DFT-PBEsol predicts that CuAgGe₄P₆ (Cm, #8) has an E_form of -0.05 eV per atom. MS2 predicts that Ti₂SnSSe₅ (P3m1, #156) (remark: doubtful: it includes the strain energy of another functional's geometry) has an E_form of -0.94 eV per atom. DFT (LDA) predicts that NaZnSb (P6₃/mmc, #194) (remark: doubtful: it includes the strain energy of another functional's geometry) has an E_form of -0.28 eV per atom. rev-vdW-DF2 predicts that TiAuAl (F4̄3m, #216) has an E_form of -0.50 eV per atom. WC gives In₃AlSb₄ (P4̄3m, #215) (remark: doubtful: it includes the strain energy of another functional's geometry) an E_form of -0.09 eV per atom. DFT-PBEsol gives CdSnBiSb (I2₁2₁2₁, #24) an E_form of 0.06 eV per atom. LDA+SOC predicts that AgSn₂ (R3̄m, #166) has an E_form of 0.00 eV per atom. WC predicts that BaSrC₂O₆ (Pm, #6) has an E_form of -2.32 eV per atom. SevenNet-0 (machine-learned potential) predicts that ZrAuGa (C2/m, #12) has an E_form of -0.58 eV per atom. RPA@r2SCAN predicts that TiPdPt (P6₃/mmc, #194) has an E_form of -0.79 eV per atom. DFT (r2SCAN) gives Ti₄CO (P2/m, #10) an E_form of -1.39 eV per atom. DFT (r2SCAN) predicts that Mg2Cd3ZnTe6 (C222) has an E_form of -0.72 eV per atom. DFT-PBEsol gives Cs₃Li₃Sb₂ (R3̄m, #166) an E_form of -0.49 eV per atom. MS0 gives Hf₄CB₃ (Pm3̄m, #221) an E_form of -0.48 eV per atom. hybrid DFT (HSE06) gives Ca2GeS3 (P-3m1) an E_form of -1.53 eV per atom. DFT (LDA) gives Sr₂Ir₂AlSi (P4mm, #99) an E_form of -0.66 eV per atom. DFT (LDA) predicts that Ti2Ni2Si (Immm) (remark: doubtful: it includes the strain energy of another functional's geometry) has an E_form of -0.60 eV per atom. DFT (r2SCAN) predicts that Ni₂CuIn₄ (I4/mmm, #139) has an E_form of -0.06 eV per atom. DFT (LDA) predicts that BeCuAgSiS₄ (I4̄, #82) has an E_form of -0.64 eV per atom. SG4 predicts that ScSeF (C2/m, #12) (remark: doubtful: it includes the strain energy of another functional's geometry) has an E_form of -2.53 eV per atom. DFT-PBEsol predicts that NbPd (Pmma, #51) has an E_form of -0.30 eV per atom. DFT (r2SCAN) gives KNaNb₂O₆ (Pm, #6) an E_form of -2.75 eV per atom. SevenNet-0+D3(BJ) (machine-learned potential) predicts that MgZr₂O₅ (Cmcm, #63) has an E_form of -3.22 eV per atom. rev-vdW-DF2 gives CaLi₂S₂ (P3̄m1, #164) an E_form of -1.82 eV per atom.